compound & space group & system & functional & remark & result & experiment \\
\hline
NbSiC$_{2}$ & P3m1, trigonal & - & DFT (PBE) & - & D(E) averaged from about 0.2 eV below to about 0.2 eV above E$_{F}$ 0.600 states/eV per atom; mean carrier speed at the Fermi energy 2.946 10⁵ m/s & - \\
body-centered cubic elemental potassium & - & - & optB88-vdW & - & D(E) averaged from about 0.2 eV below to about 0.2 eV above E$_{F}$ 0.660 states/eV per atom; mean carrier speed at the Fermi energy 8.884 10⁵ m/s; isotropic shear modulus μ (Hill approximation) 2.84 GPa; Young's modulus (Voigt–Reuss–Hill average) 7.48 GPa; elastic stiffness constant C$_{11}$ 9.01 GPa; elastic stiffness constant C$_{12}$ 5.65 GPa & shear modulus = 1.3 GPa (bcc), Young's modulus = 3.53 GPa (bcc), C11 = 3.71 GPa (bcc, single crystal, 295 K, adiabatic), C12 = 3.3 GPa (single crystal) \\
gold tin antimonide AuSn$_{8}$Sb & C222, orthorhombic & (001) biaxial strain, ε = +1.5% & DFT-LDA & - & D(E) averaged from about 0.2 eV below to about 0.2 eV above E$_{F}$ 0.491 states/eV per atom & - \\
NaCl-type zirconium monosulfide & - & - & r2SCAN meta-GGA & - & D(E) averaged from about 0.2 eV below to about 0.2 eV above E$_{F}$ 0.594 states/eV per atom; mean carrier speed at the Fermi energy 8.667 10⁵ m/s & - \\
ZrHfCN & Cm, monoclinic & - & r2SCAN meta-GGA & - & D(E) averaged from about 0.2 eV below to about 0.2 eV above E$_{F}$ 0.224 states/eV per atom & - \\
Y-Hf-Ru compound YHfRu$_{2}$ & P4/mmm, tetragonal & (001) biaxial strain, ε = -2.4% & PW91 & - & D(E) averaged from about 0.2 eV below to about 0.2 eV above E$_{F}$ 0.407 states/eV per atom; mean carrier speed at the Fermi energy 6.898 10⁵ m/s & - \\
face-centered cubic nickel & - & - & SCAN & - & D(E) averaged from about 0.2 eV below to about 0.2 eV above E$_{F}$ 1.181 states/eV per atom; mean carrier speed at the Fermi energy 3.640 10⁵ m/s; spin polarization P close to the Fermi level -76.26 %; largest local magnetic moment (spin contribution) 0.762 μB & ordered moment = 0.6 μB (fcc, for Ni, 0 K, neutron diffraction) \\
InBSF$_{4}$ & F-43m, cubic & keeping the InBSeF$_{4}$ lattice & DFT-LDA & doubtful & D(E) averaged from about 0.2 eV below to about 0.2 eV above E$_{F}$ 0.081 states/eV per atom & - \\
Ba2ZrTiSe6 & Pmm2 & - & DFT-LDA & doubtful & D(E) averaged from about 0.2 eV below to about 0.2 eV above E$_{F}$ 0.125 states/eV per atom & - \\
TiRu3Al2 & P-3m1 & - & PBE+SOC & - & D(E) averaged from about 0.2 eV below to about 0.2 eV above E$_{F}$ 0.622 states/eV per atom & - \\
ordered GaSbSe$_{1.5}$Te$_{1.5}$ & C2/m, monoclinic & - & AM05 & - & D(E) averaged from about 0.2 eV below to about 0.2 eV above E$_{F}$ 0.265 states/eV per atom & - \\
dhcp aluminium & - & - & revPBE & - & D(E) averaged from about 0.2 eV below to about 0.2 eV above E$_{F}$ 0.414 states/eV per atom; mean carrier speed at the Fermi energy 13.01 10⁵ m/s & - \\